{"formula": "orthorhombic EuY₂TaO₇", "sg": "Cmcm", "xc": "r²SCAN", "number of 5d electrons per europium atom in filled states": 1.1, "occupied Eu 5d band centre relative to the VBM [eV]": -2.78, "number of 4f electrons per europium atom in filled states": 6.2, "occupied Eu 4f band centre relative to the VBM [eV]": -0.95, "number of 4d electrons per yttrium atom in filled states": 1.1, "occupied Y 4d band centre relative to the VBM [eV]": -2.99}
{"formula": "tetragonal Ce₂Hf₂O₅S₂", "sg": "I4/mmm", "xc": "r²SCAN", "number of 2p electrons per oxygen atom in filled states": 4.9, "occupied O 2p band centre relative to the VBM [eV]": -5.36, "number of 3p electrons per sulfur atom in filled states": 4.6, "occupied S 3p band centre relative to the VBM [eV]": -3.42}
{"formula": "tetragonal Y₂PtAl₈", "sg": "P4/mmm", "xc": "r²SCAN", "number of 4d electrons per yttrium atom in filled states": 2.7, "mean energy of the filled yttrium 4d states measured from the Fermi level [eV]": -2.64, "number of 5d electrons per platinum atom in filled states": 9.0, "mean energy of the filled platinum 5d states measured from the Fermi level [eV]": -5.17, "number of 3p electrons per aluminum atom in filled states": 2.1, "mean energy of the filled aluminum 3p states measured from the Fermi level [eV]": -3.58}
{"formula": "tetragonal LaRuIrP₂", "sg": "P4/nmm", "xc": "r²SCAN", "number of 5d electrons per lanthanum atom in filled states": 2.3, "mean energy of the filled lanthanum 5d states measured from the Fermi level [eV]": -3.21, "number of 4f electrons per lanthanum atom in filled states": 0.2, "mean energy of the filled lanthanum 4f states measured from the Fermi level [eV]": -2.15, "number of 4d electrons per ruthenium atom in filled states": 7.4, "mean energy of the filled ruthenium 4d states measured from the Fermi level [eV]": -2.69}
{"formula": "monoclinic Ag₅In₂Ga₂", "sg": "C2/m", "xc": "r²SCAN", "number of 4s electrons per gallium atom in filled states": 1.4, "mean energy of the filled gallium 4s states measured from the Fermi level [eV]": -5.98, "number of 4p electrons per gallium atom in filled states": 2.3, "mean energy of the filled gallium 4p states measured from the Fermi level [eV]": -3.65}
{"formula": "hexagonal Re₆CoPd", "sg": "P-6m2", "xc": "r²SCAN", "number of 5d electrons per rhenium atom in filled states": 5.9, "mean energy of the filled rhenium 5d states measured from the Fermi level [eV]": -3.17, "number of 3d electrons per cobalt atom in filled states": 7.8, "mean energy of the filled cobalt 3d states measured from the Fermi level [eV]": -1.55, "number of 4d electrons per palladium atom in filled states": 9.0, "mean energy of the filled palladium 4d states measured from the Fermi level [eV]": -4.44}
{"formula": "tetragonal Y₂NiRh₃As₄", "sg": "P-4m2", "xc": "r²SCAN", "number of 4d electrons per yttrium atom in filled states": 2.1, "mean energy of the filled yttrium 4d states measured from the Fermi level [eV]": -2.73, "number of 3d electrons per nickel atom in filled states": 8.8, "mean energy of the filled nickel 3d states measured from the Fermi level [eV]": -2.11, "number of 4d electrons per rhodium atom in filled states": 8.3, "mean energy of the filled rhodium 4d states measured from the Fermi level [eV]": -3.13}
{"formula": "hexagonal Ba₇Cl₂F₁₂", "sg": "P-6", "xc": "r²SCAN", "number of 5p electrons per barium atom in filled states": 5.9, "occupied Ba 5p band centre relative to the VBM [eV]": -8.99, "number of 3p electrons per chlorine atom in filled states": 5.8, "occupied Cl 3p band centre relative to the VBM [eV]": -0.35, "number of 2p electrons per fluorine atom in filled states": 5.8, "occupied F 2p band centre relative to the VBM [eV]": -1.43}
{"formula": "tetragonal HfRh₂Al₅", "sg": "I4/mmm", "xc": "r²SCAN", "number of 5d electrons per hafnium atom in filled states": 3.5, "mean energy of the filled hafnium 5d states measured from the Fermi level [eV]": -2.28, "number of 4d electrons per rhodium atom in filled states": 8.5, "mean energy of the filled rhodium 4d states measured from the Fermi level [eV]": -3.21, "number of 3p electrons per aluminum atom in filled states": 2.1, "mean energy of the filled aluminum 3p states measured from the Fermi level [eV]": -3.89}
{"formula": "CsHgPo", "sg": "Immm", "xc": "r2SCAN+rVV10", "number of 5p electrons per cesium atom in filled states": 6.0, "mean energy of the filled cesium 5p states measured from the Fermi level [eV]": -9.47, "number of 5d electrons per mercury atom in filled states": 10, "mean energy of the filled mercury 5d states measured from the Fermi level [eV]": -7.41, "number of 6p electrons per polonium atom in filled states": 5.0, "mean energy of the filled polonium 6p states measured from the Fermi level [eV]": -1.94}
{"formula": "Cr3Pd2", "sg": "C2/m", "xc": "r²SCAN", "number of 3d electrons per chromium atom in filled states": 5.0, "mean energy of the filled chromium 3d states measured from the Fermi level [eV]": -1.95, "number of 4d electrons per palladium atom in filled states": 9.3, "mean energy of the filled palladium 4d states measured from the Fermi level [eV]": -3.09}
{"formula": "tetragonal K₂AuCl₄", "sg": "P4/mmm", "xc": "r2SCAN+rVV10", "number of 3p electrons per potassium atom in filled states": 6.0, "occupied K 3p band centre relative to the VBM [eV]": -12.92, "number of 5d electrons per gold atom in filled states": 9.3, "occupied Au 5d band centre relative to the VBM [eV]": -3.85, "number of 3p electrons per chlorine atom in filled states": 5.6, "occupied Cl 3p band centre relative to the VBM [eV]": -3.01}